Computed values

compound; space group; case; theory; remark; total magnetization of the cell [μ_B]; maximum spin magnetic moment on a single atom [μ_B]
BaCoSe2O8; R-3; neutral O vacancy (4-fold site), 36-atom cell; DFT (PBEsol); -; 9; 2.518
scheelite-type yttrium orthovanadate; I4₁/a, No. 88; Ti_V, site fraction 1/4; DFT (PBEsol); -; 0.999; 0.138
CsLiCdO2; C2/m; neutral H interstitial, 30-atom cell; MS2; doubtful; 0.185; 0.012
RbPbAs; P63mc; Au substituting for Pb, 1 in 8; SCAN+rVV10; doubtful: the moment doesn't fit the electron count, so bands are partly filled on this k-mesh; 0.556; 0.086
orthorhombic BaSrAl₄O₈; Imm2, No. 44; Hᵢ⁰, supercell size: 28 atoms; DFT (PBEsol); -; 0.958; 0.090
Sb4O5Cl2; P21/c; Te substituting for Cl, 1 in 8; DFT-LDA; -; 0.999; 0.235
monoclinic Ga₆AlN₇; Cm, No. 8; Nᵢ⁰, supercell size: 28 atoms; r2SCAN meta-GGA; -; 1; 0.385
triclinic AgSe₂O₅; P1̄, No. 2; V_Se⁰ (site 2 of 2), supercell size: 32 atoms; r²SCAN+D3(BJ); -; 0.011; 0.541